First-principles data

[DFT-PBEsol] hexagonal CuMgP (10-10) surface in P-62m, no. 189, slab thickness = 21.7 Å: work function φ = 3.16 eV
[DFT-PBEsol] trigonal Mo4Nb5 (0001) surface in P-3m1, no. 164, slab thickness = 8.3 Å: work function φ = 3.84 eV
[DFT-r2SCAN] tetragonal Al3Co2Ti (110) surface in P4/mmm, no. 123, slab thickness = 4.0 Å: work function φ = 4.48 eV
[DFT-PBEsol] tetragonal Ti4HfC2N3 (110) surface in I4mm, no. 107, slab thickness = 8.6 Å: work function φ = 3.19 eV
[DFT-r2SCAN] Nb2WTiO8 in Cmmm, (010) surface, 10.3 Å film: work function φ = 4.05 eV
[vdW-DF2] Ba2Cu3Se2O2 in I4/mmm, (100) surface, 4.0 Å film: work function φ = 5.01 eV
[OFR2] monoclinic Au6La (100) surface in C2/c, no. 15, slab thickness = 7.7 Å: work function φ = 4.58 eV
[HLE16] orthorhombic ZrGe3 (001) surface in Cmcm, no. 63, slab thickness = 9.6 Å: work function φ = 4.92 eV